Simulation summary

Within transition-state theory on optB88-vdW//r2SCAN+rVV10, the reaction Hf(NEtMe)4 → C12H31HfN4* + H* (by C-H scission; Hf(NEtMe)4 = tetrakis(ethylmethylamido)hafnium) at a full inhibitor layer of bis(dimethylamino)dimethylsilane (bound by SiMe2(NMe2)2 → SiC4H12N* + C2H6N*; 1.3 per nm²) on bare (110) face of tungsten (supercell area 1.48 nm², p_gas = 10 Pa) (remark: not checked against measurements; a product has no bond to the surface, and might desorb; an unconfirmed saddle; with estimated vibrations) is found to have a log10 of the rate constant of the reverse reaction in s⁻¹ at 250 °C of 4.1.
The reaction [C2H3O2]* + MoO2Br2 → Br* + [C2H3O2]MoO2Br* at a full inhibitor layer of acetic acid (bound by AcOH → C2H3O2* + ½ H2; 5.6 per nm²) on bare TiN(100) (1.78 nm² cell, gas at 10 Pa) was studied in transition-state theory on r2SCAN+rVV10 (remark: not checked against measurements; from a constrained structure, not a true saddle; in the adsorbed product the ligand only bridges to the surface; the constraint may raise the top; with estimated vibrations), where its log10 of the rate constant of the reverse reaction in s⁻¹ at 400 °C equals 7.6.
Within transition-state theory on rev-vdW-DF2//r2SCAN+rVV10, the reaction Ru(dmbd)(CO)3 → Ru(dmbd)(CO)2* + CO* (Ru(dmbd)(CO)3 = tricarbonyl(2,3-dimethylbutadiene)ruthenium) at a full inhibitor layer of trimethoxy(propyl)silane (bound by Si(nPr)(OMe)3 → SiC6H15O3* + ½ H2; 1.9 per nm²), less one molecule per cell, on bare (0001) face of ruthenium (supercell area 1.57 nm², p_gas = 10 Pa) (remark: not checked against measurements; from a constrained structure, not a true saddle; with estimated vibrations) is found to have a log10 of the rate constant of the reverse reaction in s⁻¹ at 250 °C of 10.8 and a log10 of the probability of reaction per gas-surface collision at 250 °C of 0.0.
The reaction O-H* + Hf(NMe2)4 → O-Hf(NMe2)3* + HNMe2 (Hf(NMe2)4 = tetrakis(dimethylamido)hafnium) at a full inhibitor layer of hexamethyldisilazane (bound by SiMe3(NHSiMe3) + H* → SiC3H9* + SiC3H11N; 2.5 per nm²) on a-HfO2 (6.7 OH/nm²) (supercell area 1.19 nm², p_gas = 10 Pa) was studied in transition-state theory on ωB97M-V//r2SCAN+rVV10 (remark: not checked against measurements; a surface atom is drawn up, over an unknown barrier; one patch of a glass that a learned potential made; the top may be a constrained point on the way into the layer; with estimated vibrations), where its log10 of the rate constant of the reverse reaction in s⁻¹ at 250 °C equals 3.4.
Within transition-state theory on HSE06-D3(BJ)//r2SCAN+rVV10, the reaction [C2H5O]* + MoOCl4 → Cl* + [C2H5O]MoOCl3 at a full inhibitor layer of ethanol (bound by EtOH + OH* → C2H5O* + H2O; 5.4 per nm²), less one molecule per cell, on a-Al2O3 (7.2 OH/nm²) (supercell area 1.11 nm², p_gas = 10 Pa) (remark: not checked against measurements; an unconfirmed saddle; in the adsorbed product the ligand only bridges to the surface; one patch of a glass that a learned potential made; the slab has a lower form; with estimated vibrations) is found to have a log10 of the rate constant of the reverse reaction in s⁻¹ at 400 °C of 10.6.